Simulation summary

NH₂ on clean Ni(111), molecularly adsorbed at 1.20 per nm² / r2SCAN+rVV10 (remark: this method missed its lab check) / adsorption energy (negative if bound) -2.97 eV